Calculations on a Ga atom (neighbours O at 1.79, 1.88 and 1.89 Å; nearest metal Zn at 2.99 Å; 1.79 Å from the defect) with the most spin in its sphere at an O vacancy (charge +1; the missing O was bonded to 2 Ga and 2 Zn; nearest metals Ga at 1.8 Å, Zn at 2.0 Å, Zn at 2.3 Å, Ga at 2.4 Å and Ga at 3.6 Å) in melt-quenched amorphous InGaZnO4 (quench rate 3 K/ps) with HSE06 on r2SCAN geometries (remark: not checked against measurements; a learned potential made the glass; this method's Ga and In couplings were 30 to 70% too small in two measured radicals; the isotropic part lacks core polarization; this form is never the stable one in HSE06) yield a ⁶⁹Ga isotropic HFC constant of 1351 MHz, a ⁶⁹Ga principal hyperfine coupling (smallest in magnitude) of 1286 MHz, an intermediate-magnitude principal value of the ⁶⁹Ga hyperfine tensor of 1289 MHz and a gallium-69 principal hyperfine parameter A of largest magnitude of 1477 MHz.
Calculations on a Ga atom (neighbours O at 1.88, 1.88, 1.96 and 2.34 Å; H at 1.55 Å; nearest metal Ga at 2.99 Å; 1.55 Å from the defect) at an O vacancy holding one H (charge 0; as H on metal; the missing O was bonded to 3 Ga; nearest metals Ga at 1.7 Å, Ga at 1.9 Å, Ga at 2.5 Å, Ga at 3.3 Å and Ga at 3.3 Å) in a-Ga2O3 with LAK on r2SCAN geometries (remark: not checked against measurements; a learned potential made the glass; the isotropic part lacks core polarization; this form is never the stable one in HSE06) yield a ⁶⁹Ga isotropic HFC constant of 340 MHz, a ⁶⁹Ga principal hyperfine coupling (smallest in magnitude) of 324 MHz, an intermediate-magnitude principal value of the ⁶⁹Ga hyperfine tensor of 326 MHz and a gallium-69 principal hyperfine parameter A of largest magnitude of 370 MHz.